Within LDA, orthorhombic ZrGaH3 [Cmcm, no. 63] (remark: doubtful: the cell's symmetry or starting geometry may have kept it from a lower structure) is found to have a N(E) within ~0.2 eV of E_F of 0.230 states/eV per atom. Within optB88-vdW, CrB-type ScSi [Cmcm, no. 63] is found to have a N(E) within ~0.2 eV of E_F of 0.529 states/eV per atom and a mean Fermi velocity ⟨v_F⟩ of 4.169 10⁵ m/s. the tetragonal Ti2CN (110) surface [P4/mmm, no. 123] (8.5-Å-thick slab) was studied in LDA, where its N(E) within ~0.2 eV of E_F equals 0.248 states/eV per atom. Within LDA, the cubic Fe (001) surface [Fm-3m, no. 225] (3.4-Å-thick slab) (remark: doubtful) is found to have a N(E) within ~0.2 eV of E_F of 2.452 states/eV per atom. the orthorhombic Fe3Ni2 (001) surface [Immm, no. 71] (20.0-Å-thick slab) was studied in PBE, where its N(E) within ~0.2 eV of E_F equals 0.896 states/eV per atom, its spin polarization P close to the Fermi level equals -57.70 % and its largest atomic spin magnetic moment equals 2.696 μB. the orthorhombic ordered Ga0.5Al0.5 (100) surface [Cmmm, no. 65] (18.2-Å-thick slab) was studied in PBEsol, where its N(E) within ~0.2 eV of E_F equals 0.412 states/eV per atom. A (110) film of CoFe (about 10 Å thick, with Hf for the outermost Fe) was studied in PBEsol, where its N(E) within ~0.2 eV of E_F equals 0.643 states/eV per atom, its spin polarization P close to the Fermi level equals -11.03 % and its largest atomic spin magnetic moment equals 2.788 μB. Ag3Pt [Pm-3m] was studied in PBE (remark: doubtful), where its N(E) within ~0.2 eV of E_F equals 0.287 states/eV per atom.